DFT results

1. Sc4MgCaS8 (R3m, no. 160): DFT (r2SCAN) (remark: signs depend on the cell's orientation) piezoelectric strain coefficient (d15) -10.9 pC/N, piezoelectric strain coefficient (d22) 4.0 pC/N, piezoelectric strain coefficient (d31) -4.2 pC/N, piezoelectric strain coefficient (d33) 9.1 pC/N
2. magnesium gallate (R3m, no. 160): DFT (r2SCAN) (remark: signs depend on the cell's orientation) piezoelectric strain coefficient (d15) 0.8 pC/N, piezoelectric strain coefficient (d22) -1.3 pC/N, piezoelectric strain coefficient (d31) 0.4 pC/N, piezoelectric strain coefficient (d33) -1.3 pC/N
3. ordered Mg0.5Hg0.5Te (I-42d, no. 122): r2SCAN+rVV10 and r2SCAN (remark: signs depend on the cell's orientation) piezoelectric strain coefficient (d14) 6.0 pC/N, piezoelectric strain coefficient (d36) 4.2 pC/N
4. beta-lithium orthovanadate: DFT (r2SCAN) (remark: signs depend on the cell's orientation) piezoelectric strain coefficient (d15) 3.7 pC/N, piezoelectric strain coefficient (d24) 5.2 pC/N, piezoelectric strain coefficient (d31) 4.8 pC/N, piezoelectric strain coefficient (d32) 4.2 pC/N, piezoelectric strain coefficient (d33) -10.8 pC/N